First-principles data

Calculations on cubic AuIr2Te4 (Fd-3m, no. 227) with DFT-HSE06 yield a DOS within ~0.4 eV of E_F of 0.317 states/eV per atom. Calculations on Nb substituting for Sc (11-fold site) in Sc4Ir2Au (R-3m) (1 in 16) with DFT-PBEsol yield a DOS within ~0.4 eV of E_F of 0.593 states/eV per atom. Calculations on rhombohedral CuAuRh2Mg4 (R-3m, no. 166) with DFT-r2SCAN yield a DOS within ~0.4 eV of E_F of 0.358 states/eV per atom. Calculations on monoclinic MoTiS2Se2 (Pm, no. 6) with HISS yield a DOS within ~0.4 eV of E_F of 0.051 states/eV per atom. With r2SCAN+rVV10, we obtain for neutral vanadium on the molybdenum site (site 2 of 3) in trigonal VMo3Se3Te5 (P3m1, no. 156) (periodic cell with 36 atoms) a DOS within ~0.4 eV of E_F of 0.311 states/eV per atom, a spin polarization near E_F of 2.97 %, a total spin magnetic moment of the cell of 3.306 μB and a maximum local spin moment of 1.229 μB. Calculations on a neutral vacancy on the barium sublattice in cubic Ba2As (Fm-3m, no. 225) (periodic cell with 24 atoms) with SOGGA yield a DOS within ~0.4 eV of E_F of 0.682 states/eV per atom. Calculations on a neutral vacancy on the copper sublattice (site 1 of 3) in tetragonal Cu3IrMg4 (P4/mmm, no. 123) (periodic cell with 32 atoms) with DFT-r2SCAN yield a DOS within ~0.4 eV of E_F of 0.357 states/eV per atom. With DFT-HSE06, we obtain for a ruthenium dopant on an aluminum site in AlNb2C MAX phase (P6_3/mmc, no. 194) (1-in-8 replacement) a DOS within ~0.4 eV of E_F of 0.360 states/eV per atom. With DFT-r2SCAN, we obtain for orthorhombic InPd3 (Pmmn, no. 59) a DOS within ~0.4 eV of E_F of 0.442 states/eV per atom. Calculations on an aluminum dopant on a silicon site (site 1 of 4) in orthorhombic Ge2Si2C (Imm2, no. 44) (1-in-20 replacement) with DFT-HSE06 yield a DOS within ~0.4 eV of E_F of 0.075 states/eV per atom. Calculations on a lithium dopant on an aluminum site in B2 AlRu (1-in-16 replacement) with MS-B86bl yield a DOS within ~0.4 eV of E_F of 0.813 states/eV per atom. Calculations on a neutral vacancy on the palladium sublattice in trigonal Sn2Ag5Pd (P3m1, no. 156) (periodic cell with 32 atoms) with DFT-HSE06 yield a DOS within ~0.4 eV of E_F of 0.290 states/eV per atom.